DFT results

- bixbyite In2O3 in Ia-3, fluorine interstitial next to the hydrogen interstitial, charge 0, atom: F with 3 In at 2.14 to 2.43 Å and 5 O at 2.45 to 2.72 Å, part of the defect: r2SCAN ground-state Bader charge of F -0.80 e
- CH2N(CH)CHC_ad → CH2N(C)CHC_ad + H_ad on δ-Ni2Si (100) (Ni-terminated, axes b < a < c): RPBE//rev-vdW-DF2 E_TS − E_IS, with the adsorbed reactant as initial state 0.96 eV
- substitutional I impurity at a lattice site 2.3 Å beneath the (111) surface of Pt: RPBE on rescaled rev-vdW-DF2 geometries (remark: the same calculation in rev-vdW-DF2 missed its lab check on pure metals) formation energy of substitutional I on the Pt site relative to HI(g) − 1/2 H2(g) and Pt(s) 2.07 eV, impurity segregation energy, E(this site) − E(same site type 4.6 Å deep) -0.51 eV
- gas-phase reaction MoF6 + cyclo[NHSiH2NHSiH2] → Mo(cyclo[NSiH2NHSiH2])F5 + HF, second reactant: a molecular model of a silazane ring of two Si; surface modeled: silicon nitride: PW6B95-D3(BJ)//ωB97X-D3(BJ) (remark: not checked against measurements; a structure keeps a stray imaginary mode) activation enthalpy at 298 K relative to the separated reactants on the singlet surface 55.6 kJ mol⁻¹
- freestanding (111)-oriented HfO2 thin film 5 cation layers thick, cut from the ferroelectric orthorhombic Pca2_1 phase, polarized along c, with OH⁻ and H⁺ bound to the positive and negative surfaces respectively, each at a coverage of 1 per 45 Å²: r2SCAN+rVV10 (remark: the same calculation in HSE06 missed its lab check; sensitive to the arrangement of H; the k-mesh can miss a band edge) ionisation potential from the bulk valence band maximum at the positively polarised face 7.01 eV, E_vac − E_VBM(bulk) at the negative polar surface 6.52 eV
- otherwise H-covered Si(001)-2×1, band of the rock of GeH3 bonded to Ge (2 modes per cell) at the reacting site after the step GeH4(g) → GeH3* + H* (at the two atoms of one dimer (bare Si and bare Ge)), 2.4 nm² cell: PBEsol (remark: not checked against measurements; the product may have lower forms; rough, from few k-points) IR intensity per cell summed over both in-plane directions 4.5 km/mol
- wurtzite GaN in P63mc, Ge on Ga's site next to a vacancy of Ga, charge -1, spin 1/2, about Cs symmetry, nucleus: N with 3 Ga at 1.92 Å, with the most spin: HSE06 isotropic hyperfine parameter A_iso of ¹⁴N 37.6 MHz, axial part b of the ¹⁴N hyperfine interaction (A∥ = a_iso + 2b) 38.7 MHz, e²Qq/h (¹⁴N) 4.12 MHz, asymmetry parameter η 0.01, atomic spin population (Voronoi partitioning) 0.846 electrons, spin-up minus spin-down s occupation in the atom's PAW sphere 0.024 electrons
- MoSi2 in I4/mmm, neutral molybdenum vacancy: PBEsol on r2SCAN geometries (remark: not checked against measurements; may not be converged with the cell's size) E_f (bulk Mo reference) 3.84 eV
- RuO2 in P4_2/mnm, migration of the hydrogen interstitial: PBEsol on rescaled r2SCAN geometries (remark: not checked against measurements; run without spin, though r2SCAN would give the crystal moments) diffusion barrier along [001] without ZPE correction 0.76 eV, activation energy for migration parallel to [001] including r2SCAN zero-point energy 0.61 eV
- the gas-phase dissociative ionization e⁻ + SiMe(NH2) → Si(NH2)⁺ + CH3 + 2 e⁻: ωB97M-V//ωB97X-D3(BJ) (remark: not checked against measurements) thermochemical threshold at 0 K 9.81 eV
- an isolated pair of neutral Ge and Mo atoms, lowest electronic state found, relative to the separate atoms: scalar-relativistic LDA (remark: not checked against measurements) interatomic potential at 0.7 Å 615.0 eV, interatomic potential at 0.8 Å 368.6 eV, interatomic potential at 0.9 Å 230.6 eV, interatomic potential at 1 Å 146.9 eV, interatomic potential at 1.1 Å 93.95 eV, interatomic potential at 1.2 Å 60.26 eV
- P42/mnm SnO2 with [Ge_Sn] = 1.1×10²¹ cm⁻³ (4.17% of Sn sites), periodic dopants in charge state q = 0, undoped lattice parameters from r2SCAN, w/o SOC: HSE06 on r2SCAN geometries (remark: not checked against measurements) free carriers per dopant in the host bands 0.00, calculated undoped band-gap energy E_g0 2.828 eV, calculated gap between occupied and unoccupied bands of the doped supercell at the sampled k-points 2.695 eV
- gaseous SiBr4⁻, doublet, anion of: silicon tetrabromide: ωB97X-D3(BJ) net Hirshfeld charge on the Si atom 0.12 e, lowest Hirshfeld partial charge on any Br atom -0.34 e, most positive Br net atomic charge by Hirshfeld partitioning -0.22 e, integrated spin density on the Si atom (Hirshfeld partitioning) 0.43, lowest spin population on an individual bromine atom from Hirshfeld analysis 0.05, most positive spin population of an individual bromine atom from Hirshfeld analysis 0.23
- amorphous Si3N4 film surface with NH2 and NH site densities of 4.3 and 4.3 nm⁻², respectively, WF6 adsorbed on a full inhibitor layer of acetic acid (bound by AcOH + NH2* → C2H3O2* + NH3; 4.3 per nm²), supercell area of 1.16 nm²: r2SCAN+rVV10 (remark: one patch of a glass that a learned potential made; the slab has a lower form) closest approach of the molecule's F to any surface H atom 2.40 Å, precursor W height above the top non-hydrogen atom of the undisturbed layer 0.9 Å, Bader net charge of the adsorbate -0.03 e
- amorphous Ta2O5 with 4.7 OH per nm², tetrakis(dimethylamido)hafnium adsorbed on a full inhibitor layer of acetylacetone (enol) (bound by Hacac + OH* → C5H7O2* + H2O; 3.1 per nm²), less one molecule per cell,, 1.27 nm² cell, gas at 10 Pa: transition-state theory on ωB97M-V//r2SCAN+rVV10 (remark: not checked against measurements; one patch of a glass that a learned potential made; the slab has a lower form; with estimated vibrations) log₁₀ of the equilibrium fractional surface coverage of the undissociated molecule at 250 °C, reactions excluded -13.6
- InGaZnO4 in P2/m, selenium-for-oxygen substitution, cation-ordered structure, O site coordinated by 1 Ga + 3 In, average distance 2.15 Å, total magnetic moment 1 μB for q = +1 and 0 μB for q = 0, metastable configuration for q = +1: HISS (remark: one charge is never the lowest (negative U); such values missed their lab check) vertical optical emission energy, conduction band to defect, charge +1 before capture 1.72 eV, E_opt (vertical), electron photoionization to the conduction band from charge 0 3.64 eV, vertical PL energy, valence band hole captured by the defect at q = 0 0.40 eV, vertical valence-band-to-defect transition energy, initial charge +1 2.32 eV
- AlI* → Al* + I* on Al-terminated Al3Ti(110): r2SCAN+rVV10//rev-vdW-DF2 (remark: the same calculation in rev-vdW-DF2 missed its lab check) E_TS − E_IS, with the adsorbed reactant as initial state 0.62 eV, TS energy vs. gas-phase reactant -2.01 eV
- AlN(0001) with 75% of the surface Al atoms terminated by NH2 and 25% by NH3, after adsorption of 8.0 HF/nm², removal of one surface atom as NH3(g), cell area 1.00 nm²: HSE06//r2SCAN+rVV10 (remark: not checked against measurements; an upper bound; the polar slab has an unscreened field) energy required for removal at the least strongly held site found, any ligands being taken from the surface 0.34 eV
- amorphous In-Zn oxide (In:Zn = 5:1), O atom (bonded to 4 In; 3.73 Å from the defect) at interstitial H (charge -1; as a hydroxyl; nearest metals Zn at 2.1 Å, In at 2.5 Å, In at 2.5 Å, In at 2.6 Å and In at 3.2 Å): r2SCAN (remark: such values missed their lab check; a learned potential made the glass; it may ionize in a larger cell; metals trap two of the electrons, and in HSE06 such forms are almost never as stable as charge +1) ¹⁷O quadrupolar coupling constant C_Q 1.25 MHz, electric field gradient asymmetry parameter 0.30
- CH3NCH2* on Mo(321): detailed balance with unit sticking on rev-vdW-DF2 (remark: this method missed its lab check on binding energies) log10 k_des(200 °C) in s⁻¹ -10.4, log10 k_des(300 °C) in s⁻¹ -5.5, log10 k_des(400 °C) in s⁻¹ -2.2
- H⁻ + Ir(PF3)3⁺ ion-pair channel of gas-phase IrH(PF3)3 under electron impact: B2GP-PLYP-D3(BJ)//ωB97X-D3(BJ) (remark: not checked against measurements) thermochemical threshold at 0 K 10.42 eV
- diamond-cubic Ge in Fd-3m, substitutional aluminum atom next to the hydrogen interstitial, at the measured lattice, charge 0, atom: Ge with 1 H at 1.59 Å and 3 Ge at 2.43 to 2.44 Å, 1.6 Å from the defect: r2SCAN ground-state Bader charge of Ge 0.23 e, Bader charge difference Δq of Ge (defective minus pristine crystal) 0.23 e
- wurtzite BeO in P6_3mc, lithium-for-beryllium substitution, lowest formation energy configuration for each q: r2SCAN (remark: not checked against measurements) min eig(P_ij), elastic dipole tensor, q = -1, E_F − E_VBM = 0 (positive for expansion) 2.0 eV, middle of the three eigenvalues of the elastic dipole P, charge state q = -1, Fermi level pinned at the VBM, P > 0 for expansion 9.6 eV, largest principal elastic dipole component, q = -1, Fermi level referenced to and set at the VBM (positive sign for lattice dilation) 9.6 eV
- adsorbed cyclic CH(SiH2)CHCHCHCH on the Si-terminated RhSi(011) surface (MnP structure type, lattice parameters b < a < c): rev-vdW-DF2 (remark: this method missed its lab check) energy of formation from SiH4(g), CH4(g) and H2(g) 3.44 eV
- the gas-phase dissociative ionization e⁻ + SiMe2(tBu) → SiMe(tBu)⁺ + CH3 + 2 e⁻: B2GP-PLYP-D3(BJ)//ωB97X-D3(BJ) (remark: not checked against measurements) thermochemical threshold at 0 K 10.06 eV
- Cu monomer on Ru(0001) with a quarter of the first-layer atoms replaced by Pb: r2SCAN+rVV10 (remark: this method missed its lab check on metal adatoms; the slab's magnetism may be an artefact; the added element's arrangement is assumed) E_ad, free-atom reference (negative for exothermic adsorption) -3.301 eV
- gaseous NiF⁺, triplet, cation of: nickel monofluoride: ωB97X-D3(BJ) ZPVE 0.048 eV, harmonic frequency ω_e 766 cm-1
- W(110) (clean surface), reaction Mo(NMe2)4 → C8H23MoN4* + H* (by C-H scission; Mo(NMe2)4 = tetrakis(dimethylamido)molybdenum) at a full inhibitor layer of acetic acid (bound by AcOH → C2H3O2* + ½ H2; 7.4 per nm²), less one molecule per cell,, 1.48 nm² periodic slab, gas held at 10 Pa: transition-state theory on rev-vdW-DF2//r2SCAN+rVV10 (remark: not checked against measurements; a product has no bond to the surface, and might desorb; an unconfirmed saddle; the inhibitors move aside, over an unknown barrier; with estimated vibrations) common logarithm of the net per-site reaction rate in s⁻¹ at 150 °C, competition from other reactions ignored -29.3, common logarithm of the net per-site reaction rate in s⁻¹ at 250 °C, competition from other reactions ignored -24.9, common logarithm of the net per-site reaction rate in s⁻¹ at 350 °C, competition from other reactions ignored -21.9
- sandwich of non-crystalline Al2O3 between TiN(001) slabs (oxygen content raised by 5.2 atoms per nm²), Al atom (bonded to 5 O at 1.76 to 2.00 Å; 2.2 Å from the defect's centre; 4.0 Å into the amorphous Al2O3 from the electrode's outer plane) at an O vacancy (3.9 Å into the amorphous Al2O3 from the electrode's outer plane) in a stack: PBEsol ΔSCF on r2SCAN geometries (remark: atoms' shifts narrowly missed their lab check; one small model of the interface; the stack has a lower, rebuilt form; the frozen core made Al's shifts 12% off in test molecules) defect-induced shift in the Al 2p binding energy of the same atom 0.33 eV, ΔE_B^initial(Al 2p) vs. the same atom without the defect 0.36 eV, Al 2p ΔBE, final-state part (with defect minus without, same atom) -0.03 eV
- the gas-phase dissociation V(SH)2⁻ → V(SH)⁻ + SH: ωB97M-V//ωB97X-D3(BJ) (remark: not checked against measurements) energy of dissociation at 0 K 3.99 eV
- MgO in Fm-3m, interstitial H next to interstitial H, charge 0, atom: Mg with 6 O at 1.92 to 2.14 Å, 2.6 Å from the defect: r2SCAN ground-state Bader charge of Mg 1.66 e, Bader charge difference Δq of Mg (defective minus pristine crystal) -0.01 e
- Ga-Zn-O in the amorphous phase (Ga:Zn at. ratio 2:1), Zn atom (neighbours O at 1.93, 1.93, 1.95 and 2.15 Å; nearest metal Zn at 3.02 Å), quenched, defect-free, sample ID 2: LAK ΔSCF on r2SCAN geometries (remark: not checked against measurements; a learned potential made the glass) Zn 2p binding energy relative to the average for zinc in the defect-free film -0.18 eV